Computed values

- Ba₃Pd₂Pt₇ (R3̄m): r2SCAN elastic stiffness C11 196 GPa, elastic stiffness C12 100 GPa, elastic stiffness C13 90.8 GPa, elastic stiffness C33 200 GPa, elastic stiffness C44 49.2 GPa, elastic stiffness C14 7.4 GPa
- Sc₄Ru₃Ge (R3̄m): r2SCAN absorption cross section per unit volume of a small sphere in water from 400 to 700 nm 14 μm²/μm³, absorption cross section per unit volume of a small sphere in water from 700 to 1350 nm 5.6 μm²/μm³
- Sc6GeP2Se3 (C2/m): r2SCAN unscreened plasma frequency 3.84 eV, root-mean-square Fermi velocity 5.82 ×10⁵ m/s, ρ0λ product 20.2 ×10⁻¹⁶ Ω m², lowest Drude plasma frequency 3.29 eV, plasma frequency along the direction where it is highest 4.17 eV, ρλ product along the best axis 17.1 ×10⁻¹⁶ Ω m²
- Hf₄Al₃C₆ (P6₃/mmc): r2SCAN N(EF) 0.063 per eV per atom
- C₁₈H₂₂CuN₄O₈S₂ (P1̄): r2SCAN+rVV10 average Bader volume per N atom 12.5 Å³, average Bader volume per H atom 5.0 Å³, average Bader volume per Cu atom 10.8 Å³, average Bader volume per C atom 9.2 Å³, average Bader volume per O atom 17.2 Å³, average Bader volume per S atom 5.0 Å³
- (NH₄)₂BeF₄ (Pnma): r2SCAN+rVV10 electron DOS mass mde 0.56 m₀, effective DOS Nc (T = 300 K) 1.1e+19 cm^-3, gap to the next-higher conduction band 1.30 eV, mh* 26 m₀, hole DOS mass mdh 25 m₀, effective density of states at the valence band edge at 300 K 3.1e+21 cm^-3
- BaMn₂(PO₄)₂ (R3̄): HSE06 theoretical Eg (direct) 5.85 eV
- CuTcI₆ (C2/m): r2SCAN+rVV10 net magnetization 0.00 μB per atom
- CsYMgI6 (P312): r2SCAN+rVV10 ab-plane hole mass 1.6 m₀
- Tm₂Pd₂Pb (P4/mbm): r2SCAN modulus of rigidity 32.4 GPa, Young's modulus of elasticity 87.4 GPa, lateral contraction ratio ν 0.35, ρ 11.7 g/cm³, bulk modulus B 95.3 GPa, universal anisotropic index 0.07
- Ba₂CaPdO₆ (Fm3̄m): r2SCAN 5p orbital population per Ba atom (occupied states) 5.9, barycentre of the filled part of the Ba 5p band referenced to the Fermi energy -10.74 eV, 4d orbital population per Pd atom (occupied states) 7.5, barycentre of the filled part of the Pd 4d band referenced to the Fermi energy -4.86 eV, 2p orbital population per O atom (occupied states) 5.1, barycentre of the filled part of the O 2p band referenced to the Fermi energy -1.80 eV
- SrMg₂Cd₄ (I4/mmm): r2SCAN ρλ along the worst axis 20.5 ×10⁻¹⁶ Ω m²
- Pd₇AgAs₂ (I4/mmm): r2SCAN ε2 at 0.5 eV excluding the intraband (Drude) term 91, ε2 at 0.75 eV excluding the intraband (Drude) term 47, ε2 at 1 eV excluding the intraband (Drude) term 35, ε2 at 1.25 eV excluding the intraband (Drude) term 28, ε2 at 1.5 eV excluding the intraband (Drude) term 17, ε2 at 2 eV excluding the intraband (Drude) term 15
- MgZn(SO4)2 (P21/c): r2SCAN atomic volume 11.4 A^3/atom
- Sr₂MgAl (Fm3̄m): r2SCAN optical reflectivity R at 450 nm 64 %, optical reflectivity R at 550 nm 67 %, optical reflectivity R at 633 nm 59 %, optical reflectivity R at 650 nm 58 %
- Rb2AgCuF6 (Fm-3m): r2SCAN+U shortest Cu–F distance 1.93 angstrom, shortest Ag–F distance 2.30 angstrom, shortest Rb–F distance 3.00 angstrom
- C₁₆H₁₃ClOS (Cc): r2SCAN+rVV10 absolute value of eQV_zz/h at the sulfur nucleus 37.0 MHz, highest NQR transition frequency for S 20.4 MHz, main component Vzz of the EFG tensor at Cl 34.1 ×10²¹ V/m², EFG asymmetry (Cl) 0.14, absolute value of eQV_zz/h at the chlorine nucleus 67.4 MHz, highest NQR transition frequency for Cl 33.8 MHz
- Ca₂Ag₉In (R3̄m): r2SCAN unscreened plasma frequency 4.89 eV, root-mean-square Fermi velocity 7.99 ×10⁵ m/s, ρ0λ product 17.3 ×10⁻¹⁶ Ω m², lowest Drude plasma frequency 4.81 eV, plasma frequency along the direction where it is highest 5.04 eV, ρλ product along the best axis 17.2 ×10⁻¹⁶ Ω m²
- Nb₂Fe₃Ir (R3̄m), 193Ir Mössbauer effect: r2SCAN Ir isomer shift δ (vs. Ir metal) 1.87 mm/s
- RbSrBiBr₆ (P3̄1c): HSE06 theoretical Eg (direct) 4.68 eV, bandgap calculated with spin–orbit coupling (SOC) 3.47 eV, theoretical SOC-corrected minimum direct gap 3.47 eV
- Ta₂VFe (P4/mmm): r2SCAN saturation magnetization 0.007 T, spin polarization P at the Fermi energy 13 %
- MgAu3Zn4 (Immm): r2SCAN unscreened plasma frequency 8.25 eV, root-mean-square Fermi velocity 13.4 ×10⁵ m/s, ρ0λ product 9.94 ×10⁻¹⁶ Ω m², lowest Drude plasma frequency 8.02 eV, plasma frequency along the direction where it is highest 8.57 eV, ρλ product along the best axis 9.48 ×10⁻¹⁶ Ω m²
- La₃IrSn₃Ge₂ (P6̄2m): r2SCAN unscreened Drude ħω_p 2.98 eV, unscreened plasma energy (minimum over polarisation directions) 2.23 eV, lowest plasmon frequency 13.58 eV, solar absorptance at zero transmittance 45 %, luminous transmittance T_lum for a 10 nm thin film 22 %, width of the hyperbolic region 0.00 eV
- MgZn₂Ti₃O₈ (C2/m): r2SCAN+U elastic stiffness C11 252 GPa, elastic stiffness C12 112 GPa, elastic stiffness C13 120 GPa, elastic stiffness C22 322 GPa, elastic stiffness C23 113 GPa, elastic stiffness C33 296 GPa